First-principles data

With SCAN, we obtain for Mg₃Y₃AgCuZn (#174) (remark: doubtful: it includes the strain energy of another functional's geometry) a formation energy per atom of -0.35 eV/atom.
Calculations on Co₃Pd₂Ge₃ (#156) with GGA-PBEsol yield a magnetization M of 0.26 μB/atom.